Computed values

With DFT (r2SCAN), we obtain for Li₅Hg₆Ga [No. 65] a net spin moment of 0.00 μB/atom.
Calculations on the (401) surface of Ag₂ZnIn₂S₅ [No. 20] with r2SCAN+rVV10 yield a surface formation energy of 0.59 J/m².
Calculations on the (110) surface of alpha-MnMoO₄ (on: anion) with r2SCAN+U yield an energy of adsorption E_ad of H bound to an anion of 0.20 eV.
Calculations on the (015) surface of Ba3Pt4As4 [Immm] with DFT (r2SCAN) yield a surface formation energy of 0.66 J/m².
Calculations on FeCo₂Ge₃ [No. 51] with DFT (r2SCAN) yield a net spin moment of 0.00 μB/atom.
With DFT (r2SCAN), we obtain for Pd₅Ge [No. 12] a G-modulus of 47 GPa and a Young's modulus of 128 GPa.
With DFT (r2SCAN), we obtain for Rh₁₈Zn₁₀SnB₈ [No. 127] a net spin moment of 0.00 μB/atom.
With r2SCAN+rVV10, we obtain for Mg3ZnTe4 [P-4m2] an E_b (hydrogenic donor) of 46.3 meV, an orbit radius of a donor electron in the hydrogenic model of 19.5 angstrom and a static permittivity ε_s in the screened Coulomb potential of a point charge of 8.0.